DFT results

Task: estimate the r2SCAN+rVV10 result for Ba4HfAs4 [P42/nmc].
Answer: formation energy -1.35 eV per atom

Task: estimate the DFT-r2SCAN result for Ta4AlSiC2 [P-6m2, No. 187].
Answer: interband ε2 (0.5 eV) 43, interband ε2 (0.75 eV) 43, interband ε2 (1 eV) 34, interband ε2 (1.25 eV) 26, interband ε2 (1.5 eV) 22 and interband ε2 (2 eV) 23